According to PET-OMat-S (machine-learned potential), NbCo3C4 [Pm-3m] has an elastic Debye temperature θD of 608.4 K.
At the PET-MAD-S 1.6 (machine-learned potential) level, CdGa3VZn2 [C2/m] shows an elastic Debye temperature θD of 332.3 K.